When the tungsten interstitial in baddeleyite-type HfO2 (spin-polarized, total moment 1 μB at charge state +5 and 0 μB at charge state +4) is calculated with DD-r2SCAN (remark: the spin is unsure; an unsure charge correction), the (+4/+5) transition level above the valence band is 2.32 eV and the (+4/+5) transition level below the conduction band is 4.26 eV.